## Y2MgAg6 [C2/m]
r2SCAN results
nearest neighbours (Ag–Ag): 2.83 Å
nearest neighbours (Mg–Ag): 2.90 Å
nearest neighbours (Y–Ag): 2.99 Å

## La2RhGe2 [C2/m]
r2SCAN results
nearest neighbours (Rh–Ge): 2.52 Å
nearest neighbours (La–Rh): 3.10 Å
nearest neighbours (La–Ge): 3.13 Å

## Mo12AlGe3 [Pmmm]
r2SCAN results
nearest neighbours (Mo–Mo): 2.46 Å
nearest neighbours (Mo–Ge): 2.75 Å
nearest neighbours (Mo–Al): 2.76 Å

## ordered LaGe0.75Si0.25 [Pmm2]
r2SCAN results
nearest neighbours (Ge–Si): 2.61 Å
nearest neighbours (Ge–Ge): 2.66 Å
nearest neighbours (La–Ge): 3.16 Å
nearest neighbours (La–Si): 3.17 Å

## BiMnSe2Br [C2/m]
r2SCAN+rVV10 results
nearest neighbours (Mn–Se): 2.61 Å
nearest neighbours (Mn–Br): 2.72 Å
nearest neighbours (Bi–Se): 2.73 Å

## K2PbBr6 [P2_1/c]
r2SCAN+rVV10 results
nearest neighbours (Pb–Br): 2.71 Å
nearest neighbours (K–Br): 3.29 Å

## Ba2Ag3In4Sn [P-4m2]
r2SCAN results
nearest neighbours (Ag–In): 2.79 Å
nearest neighbours (In–Sn): 2.93 Å
nearest neighbours (Ba–In): 3.65 Å

## Ti4Ir5In [P4/mmm]
r2SCAN results
nearest neighbours (Ti–Ir): 2.65 Å
nearest neighbours (Ir–In): 2.82 Å

## La8Ga2Sn [C2/m]
r2SCAN results
nearest neighbours (La–Ga): 3.14 Å
nearest neighbours (La–La): 3.21 Å
nearest neighbours (La–Sn): 3.35 Å

## Y3PS2 [Immm]
r2SCAN results
nearest neighbours (Y–P): 2.75 Å
nearest neighbours (Y–S): 2.79 Å

## Ga2AsS4 [P4/nnc]
r2SCAN results
nearest neighbours (Ga–S): 2.28 Å
nearest neighbours (As–S): 2.62 Å

## C4H5NO3 [P212121]
r2SCAN+rVV10 results
nearest neighbours (H–O): 1.01 Å
nearest neighbours (C–H): 1.09 Å
nearest neighbours (C–O): 1.21 Å
nearest neighbours (O–N): 1.36 Å

## TaRhIr2 [P4/mmm]
r2SCAN results
nearest neighbours (Rh–Ir): 2.75 Å
nearest neighbours (Ta–Ir): 2.75 Å

## YMgAgAu [F-43m]
r2SCAN results
nearest neighbours (Mg–Ag): 3.00 Å
nearest neighbours (Y–Ag): 3.00 Å
nearest neighbours (Y–Au): 3.00 Å

## RaAg4S3 [Cmcm]
r2SCAN results
nearest neighbours (Ag–S): 2.49 Å
nearest neighbours (Ra–S): 3.32 Å

## Cs2P2Se6 [Immm]
r2SCAN+rVV10 results
nearest neighbours (P–Se): 2.14 Å
nearest neighbours (Cs–Se): 3.73 Å

## MgV2Pd9 [P4/mmm]
r2SCAN results
nearest neighbours (V–Pd): 2.67 Å
nearest neighbours (Pd–Pd): 2.73 Å
nearest neighbours (Mg–Pd): 2.74 Å

## C16H14Cl2N2O2 [P-1]
r2SCAN+rVV10 results
nearest neighbours (H–O): 1.02 Å
nearest neighbours (C–H): 1.08 Å
nearest neighbours (C–N): 1.31 Å
nearest neighbours (C–O): 1.34 Å
nearest neighbours (C–C): 1.38 Å
nearest neighbours (C–Cl): 1.74 Å

## Zn5Ga12Al2 [C2/m]
r2SCAN results
nearest neighbours (Zn–Ga): 2.41 Å
nearest neighbours (Ga–Ga): 2.57 Å
nearest neighbours (Ga–Al): 2.60 Å

## NaTl2PS4 [I-42m]
r2SCAN+rVV10 results
nearest neighbours (P–S): 2.06 Å
nearest neighbours (Na–S): 2.75 Å
nearest neighbours (Tl–S): 3.13 Å

## BaCuAmO2(BO3) [P4bm]
r2SCAN results
nearest neighbours (B–O): 1.38 Å
nearest neighbours (Cu–O): 1.94 Å
nearest neighbours (Am–O): 2.46 Å
nearest neighbours (Ba–O): 2.78 Å

## Na2LiBiBr6 [R3]
r2SCAN+rVV10 results
nearest neighbours (Li–Br): 2.71 Å
nearest neighbours (Bi–Br): 2.85 Å
nearest neighbours (Na–Br): 2.90 Å

## CaMg2AsN [P4/mmm]
r2SCAN results
nearest neighbours (Mg–N): 2.12 Å
nearest neighbours (Ca–N): 2.38 Å
nearest neighbours (Ca–As): 3.00 Å

## TlAgMn2Br6 [C2/c]
r2SCAN+U+rVV10 results
nearest neighbours (Mn–Br): 2.50 Å
nearest neighbours (Ag–Br): 2.61 Å
nearest neighbours (Tl–Br): 3.21 Å